Crystal  Symmetry  System  Functional  Result
Mg₂Zr₅ScRu₄  I4/mmm, #139  -  PBEsol  formation energy per atom -0.38 eV/atom
(010) HfNb₂MoC₄ surface  C2/m, #12  6.3 Å thick layer  PBEsol  surface energy 3.21 J m-2
chalcopyrite copper indium diselenide  -  W_In, 1/10 substitution  r2SCAN+rVV10  M_tot per cell 1.074 μ_B; max. atomic spin moment ms 0.685 μ_B
In4N3As  P3m1  neutral In vacancy (site 3 of 4), 32-atom cell  r2SCAN  maximum atomic displacement in the host lattice 0.643 Å
(001) ordered In₀.₅Ga₀.₅AlO₃ surface  C2/c, #15  10.4 Å thick layer  HSE06  CBM depth below vacuum 4.63 eV
Mg₂LaAu₄Zn  R-3m, #166  -  PBEsol  volume 19.6 A^3/atom
Sr₆AgIn  C2/m, #12  neutral In_Sr (13-fold site), periodic cell with 32 atoms  r2SCAN+SOC  electronic density of states near the Fermi level (within about 0.4 eV) 0.899 states/eV per atom
FeRh₄Si₂  R-3m, #166  -  r2SCAN  electronic density of states near the Fermi level (within about 0.2 eV) 0.297 states/eV per atom; spin polarization around the Fermi energy -1.36 %; max. atomic spin moment ms 3.317 μ_B